Computed values

formula; symmetry; functional; result
ReGd2O5; I4/m; r2SCAN meta-GGA; distance to the next valence band of its spin 0.00 eV
BiFeO4; Cmmm; r²SCAN+U; distance to the next valence band of its spin 0.06 eV
PbCe2Cl2; P-3m1; r²SCAN+rVV10; distance to the next valence band of its spin 0.00 eV
MnBaLi3N3; R-3; r2SCAN meta-GGA; distance to the next valence band of its spin 0.05 eV
Na2PuSbS4; P2/m; r2SCAN meta-GGA; distance to the next valence band of its spin 0.00 eV
MnZnK2Cl6; R-3; r²SCAN+U; distance to the next valence band of its spin 0.38 eV
Fe2KRbBr8; P-1; r²SCAN+U+rVV10; distance to the next valence band of its spin 0.00 eV
C14H10Au2CuN6; P21/c; r²SCAN+rVV10; "distance to the next valence band of its spin 0.00 eV; distance to the valence top of the other spin 0.01 eV"